At the ωB97M-V//ωB97X-D3(BJ) level, the gas-phase reaction RuBr2(CO)⁻ → RuBr(CO) + Br⁻ (remark: not checked against measurements; a ground state's spin is unsure) shows a reaction energy for dissociation at 0 K of 2.81 eV.
According to DD-PBE0, amorphous gallium zinc oxide (Ga:Zn = 2:1 in atomic ratio) with interstitial hydrogen (N = 168 atoms, sample 1, EF − E_CBM = 0, with respect to ½H2) (remark: a learned potential made the glass; not checked against measurements; includes a lasting rearrangement of the glass) has a formation energy of the charge -1 defect at its most stable site as an OH group with two electrons trapped alongside of -0.61 eV.
At the DFT-HSE06 level, a Si atom (bonded to 3 O at 1.62 to 1.71 Å and 1 Hf at 2.99 Å; 1.3 Å from the defect's centre; 0.4 Å into the amorphous SiO2 from the interface) at an O vacancy (charge 0; 0.3 Å into the orthorhombic Hf0.5Zr0.5O2 from the interface) in a stack of orthorhombic Hf0.5Zr0.5O2(100) on amorphous SiO2 (remark: one small model of the interface; the alloy is an ordered stand-in) shows a ground-state intrinsic atomic orbital (IAO) charge on the silicon atom of 1.03 e.
According to DD-RSH-CAM, W on Hf's site in HfZrO4 (P21) (an ordered alloy) (remark: spin-orbit coupling matters here, and is left out; less sure for a partly filled d or f shell) has a charge-state transition level (2+/+) referenced to the VBM of 3.61 eV, a charge-state transition level (2+/+) under the CBM of 3.14 eV, a charge-state transition level (+/0) referenced to the VBM of 3.92 eV, a charge-state transition level (+/0) under the CBM of 2.82 eV, a charge-state transition level (0/−) referenced to the VBM of 5.25 eV and a charge-state transition level (0/−) under the CBM of 1.49 eV.